Computed values

We ran r2SCAN on HSE06 geometries on vanadium substituting for Si paired with a native C interstitial in 4H-SiC [#186] (4H polytype, charge +2, spin 1/2, on the quasi-cubic site of Si, about Cs symmetry, nucleus: V with 5 C at 1.78 to 2.13 Å and 3 Si at 2.47 to 2.56 Å, part of the defect and with the most spin) (remark: not checked against measurements) and found that its CQ(⁵¹V) is -9.90 MHz.